Computed values

Compound & System & Functional & Remark & Reaction energy per molecule (from the uncoated surface and the gas, negative if favourable) [eV] & Work function of the uncoated surface [eV] \\
\hline
clean Cu(111) single-crystal surface & ordered monolayer of the phosphonic acid C8H19O3P (R-PO(OH)2 → RPO3H* + ½ H2, R = octyl), packing density 4.55 molecules/nm², 1 per supercell & BEEF-vdW on rev-vdW-DF2 geometries & not checked against measurements & -1.47 & 4.98 \\